Calculated properties

DFT-r2SCAN run on MgMoPd6 in P4/mmm, #123 finished: nearest neighbours (Mo–Pd) = 2.72 Å, nearest neighbours (Pd–Pd) = 2.72 Å, nearest neighbours (Mg–Pd) = 2.76 Å
DFT-r2SCAN run on La2MnRh3Sb4 in P-4m2, #115 finished: nearest neighbours (Rh–Sb) = 2.61 Å, nearest neighbours (Mn–Sb) = 2.71 Å, nearest neighbours (La–Sb) = 3.46 Å
r2SCAN+rVV10 run on CsAg2BiCl6 in R3, #146 finished: nearest neighbours (Ag–Cl) = 2.66 Å, nearest neighbours (Bi–Cl) = 2.68 Å, nearest neighbours (Cs–Cl) = 3.36 Å
DFT-r2SCAN run on Zr2CuAl8 in P4/mmm, #123 finished: nearest neighbours (Cu–Al) = 2.47 Å, nearest neighbours (Al–Al) = 2.75 Å, nearest neighbours (Zr–Al) = 2.85 Å
DFT-r2SCAN run on CuPdSe in C2/m, #12 finished: nearest neighbours (Cu–Se) = 2.47 Å, nearest neighbours (Pd–Se) = 2.56 Å
DFT-r2SCAN run on VPt12Zn3 in P4/mmm, #123 finished: nearest neighbours (Pt–Pt) = 2.72 Å, nearest neighbours (V–Pt) = 2.72 Å, nearest neighbours (Pt–Zn) = 2.73 Å
r2SCAN+rVV10 run on NaTl2CuTe2 in Ibam, #72 finished: nearest neighbours (Cu–Te) = 2.70 Å, nearest neighbours (Na–Te) = 3.06 Å, nearest neighbours (Tl–Te) = 3.29 Å
DFT-r2SCAN run on Ra(BF4)2 in C2/m, #12 finished: nearest neighbours (B–F) = 1.39 Å, nearest neighbours (Ra–F) = 2.78 Å
r2SCAN+rVV10 run on CsAu3Se2 in P-3m1, #164 finished: nearest neighbours (Au–Se) = 2.45 Å, nearest neighbours (Cs–Se) = 3.74 Å
r2SCAN+rVV10 run on C12H9Cl2CuN3S in Cc, #9 finished: nearest neighbours (N–H) = 1.02 Å, nearest neighbours (C–H) = 1.08 Å, nearest neighbours (C–N) = 1.31 Å, nearest neighbours (C–C) = 1.38 Å, nearest neighbours (N–S) = 1.71 Å, nearest neighbours (Cu–N) = 1.98 Å
r2SCAN+U run on BaFe(SeO4)2 in P-1, #2 finished: nearest neighbours (Se–O) = 1.65 Å, nearest neighbours (Fe–O) = 2.12 Å, nearest neighbours (Ba–O) = 2.94 Å
r2SCAN+rVV10 run on BaSn2P2 in R-3m, #166 finished: nearest neighbours (Sn–P) = 2.73 Å, nearest neighbours (Ba–P) = 3.20 Å
r2SCAN+rVV10 run on Bi3Te2Se2 in C2/m, #12 finished: nearest neighbours (Bi–Se) = 2.86 Å, nearest neighbours (Bi–Te) = 3.11 Å
DFT-r2SCAN run on Y5Zr3Ni16As12 in P-62m, #189 finished: nearest neighbours (Ni–As) = 2.26 Å, nearest neighbours (Zr–As) = 2.65 Å, nearest neighbours (Y–As) = 2.94 Å
DFT-r2SCAN run on CeOs2B2 in Fddd, #70 finished: nearest neighbours (Os–B) = 2.08 Å, nearest neighbours (Ce–B) = 2.84 Å
r2SCAN+rVV10 run on GeSe2 in Ibam, #72 finished: nearest neighbours (Ge–Se) = 2.37 Å
r2SCAN+rVV10 run on KUS3 in Pm-3m, #221 finished: nearest neighbours (U–S) = 2.59 Å, nearest neighbours (K–S) = 3.66 Å
r2SCAN+U run on Ti3NbV2(PO4)6 in R3, #146 finished: nearest neighbours (P–O) = 1.50 Å, nearest neighbours (Nb–O) = 1.92 Å, nearest neighbours (Ti–O) = 1.97 Å, nearest neighbours (V–O) = 2.17 Å
DFT-r2SCAN run on Hf3WAl8 in R3m, #160 finished: nearest neighbours (Al–Al) = 2.58 Å, nearest neighbours (Hf–Al) = 2.97 Å, nearest neighbours (W–Al) = 3.02 Å
DFT-r2SCAN run on Np4Ru7Ge6 in Im-3m finished: nearest neighbours (Ru–Ge) = 2.59 Å, nearest neighbours (Np–Ru) = 2.94 Å
DFT-r2SCAN run on Pd6Ga2As in P-62m, #189 finished: nearest neighbours (Pd–As) = 2.48 Å, nearest neighbours (Pd–Ga) = 2.51 Å
r2SCAN+rVV10 run on Ba5Al4Bi5 in P4nc, #104 finished: nearest neighbours (Al–Al) = 2.64 Å, nearest neighbours (Al–Bi) = 2.70 Å, nearest neighbours (Ba–Bi) = 3.51 Å
r2SCAN+rVV10 run on Rb2Ag2ThTe4 in C2/m finished: nearest neighbours (Ag–Te) = 2.84 Å, nearest neighbours (Th–Te) = 3.13 Å, nearest neighbours (Rb–Te) = 3.61 Å
DFT-r2SCAN run on RbK2GdF6 in C2/m finished: nearest neighbours (Gd–F) = 2.22 Å, nearest neighbours (K–F) = 2.61 Å, nearest neighbours (Rb–F) = 2.72 Å